RPBE//rev-vdW-DF2 gives the reaction HCOOH* → HCO* + OH* on Ir(111) precovered with 1.9 hfac per nm² (1.61 nm² cell, hfac: hexafluoroacetylacetonate) (remark: the layer rearranges into a higher form than its reference, and a lower one may exist) a reverse E_a relative to isolated adsorbed products of 0.50 eV.

r²SCAN+rVV10//rev-vdW-DF2 gives the reaction NH* → H* + N* on Al/Ni-terminated NiAl(110) precovered with 7.5 Al(CH3) per nm² (0.94 nm² of surface per periodic cell) (remark: the same calculation in rev-vdW-DF2 missed its lab check on clean surfaces' barriers; the barrier may be too high, as the path starts above the reactants' lowest state; the surface itself rearranges; the layer rearranges into a higher form than its reference, and a lower one may exist) a reverse E_a relative to isolated adsorbed products of 2.26 eV and a ΔE_a,app (covered − clean), with gas-phase reference states of 1.88 eV.

RPBE//rev-vdW-DF2 predicts that splitting of chemisorbed HCl into chlorine and hydrogen adatoms on Ru(0001) pre-covered by chlorine at 6.9 atoms/nm² (1.02 nm² of surface per periodic cell) (remark: the saddle is mainly another motion than the bond's breaking) has a reverse E_a relative to isolated adsorbed products of 0.84 eV.

r²SCAN+rVV10//rev-vdW-DF2 predicts that the reaction AlH(CH3)2* → Al(CH3)2* + H* on Al/Sc-terminated Al3Sc(111) precovered with 10.3 Sc per nm² (1.16 nm² cell) (remark: the same calculation in rev-vdW-DF2 missed its lab check on clean surfaces' barriers; may include the slab's own magnetism; the program warned about an electronic state) has a reverse E_a relative to isolated adsorbed products of 0.78 eV.